Computed values

Calculations on Y2Ir2Co in Immm with TPSS yield a density of states within about 0.2 eV of the Fermi level of 0.906 states/eV per atom, a spin polarisation near the Fermi level of -25.03 % and a largest spin moment on one atom of 1.515 μB. With HSE06+D3, we obtain for C2H4P4 in Cc (P = 1.5 GPa) a lattice constant a of 5.709 Å, a lattice constant b of 13.96 Å, a lattice constant c of 7.505 Å, a density of 1.701 g/cm³, a mean distance to the nearest neighbour of 1.452 Å and a shortest distance from P to its first shell of neighbours of 1.405 Å. Calculations on Er211 (BaEr2CuO5) in Immm with hybrid DFT (HSE06) yield a magnetic moment of 0.78 μB per atom. Calculations on RbLiMoO4 in P31c with DFT (r2SCAN) (remark: doubtful) yield an electron effective mass of 4.35 electron masses. With DFT-PBEsol, we obtain for ZrPd2NiGe2 in P-4m2 a density of states within about 0.2 eV of the Fermi level of 0.750 states/eV per atom. With MS-PBEl, we obtain for Fe3Pt2Pd in P4/mmm (parallel spins) a magnetic moment of 1.70 μB per atom. With optB86b-vdW, we obtain for Ba2SnPbO6 in P4/mmm a density of states within about 0.2 eV of the Fermi level of 0.241 states/eV per atom. Calculations on Cu3AuS2 in R32 (uniaxially strained by +3% along [0001]) with mBJ yield a hole mass (harmonic mean over directions) of 1.816 m_e.